Simulation summary

## La3AgGa (Cmcm)
r2SCAN meta-GGA results
G: 18.4 GPa
elastic modulus: 47.5 GPa
Poisson's ratio (μ): 0.29
theoretical density: 6.64 g/cm³
bulk modulus of elasticity: 37.0 GPa
universal anisotropy factor AU: 0.98